First-principles data

Mg2S4SeZn3 in R3m by GGA-PBE => lattice parameter a 3.952 angstrom, unit cell dimension c 48.68 angstrom, density 3.420 g/cm³, mean nearest-neighbor separation 2.399 angstrom